[r2SCAN] tetragonal Ca2Pt2Pd2P3 (I-4m2, no. 119), neutral calcium on the platinum site (CaPt), calculated in a cell of 36 atoms: DOS near E_F (about ±0.4 eV) = 0.337 states/eV per atom
[LDA] trigonal Ti5Ge3 (P-31m, no. 162), tin-on-germanium substitution (SnGe), 1 out of 18: DOS near E_F (about ±0.4 eV) = 0.781 states/eV per atom
[HISS] tetragonal La2RhAu3Zn4 (P-4m2, no. 115), neutral lanthanum on the gold site (LaAu) (4-fold site), calculated in a cell of 30 atoms: DOS near E_F (about ±0.4 eV) = 0.480 states/eV per atom
[PBEsol] tetragonal Sc4Ge2O (I4/mmm, no. 139), indium-on-germanium substitution (InGe), 1 out of 10: DOS near E_F (about ±0.4 eV) = 0.756 states/eV per atom
[LDA] IrRh5Pt4 (P4/mmm), Au substituting for Rh (site 1 of 3), 20% Au: DOS near E_F (about ±0.4 eV) = 1.428 states/eV per atom
[r2SCAN+SOC] La4RuAu (C2/c): DOS near E_F (about ±0.4 eV) = 0.987 states/eV per atom
[PBEsol] orthorhombic Mo4MnB2Si (Fmmm, no. 69), neutral boron on the silicon site (BSi), calculated in a cell of 32 atoms (remark: not the ground state): DOS near E_F (about ±0.4 eV) = 0.631 states/eV per atom, spin polarisation near the Fermi level = 13.62 %, total spin moment per cell = 8.018 μ_B, highest spin moment of any atom = 1.902 μ_B
[WC] PdZn8 (I4/mmm): DOS near E_F (about ±0.4 eV) = 0.257 states/eV per atom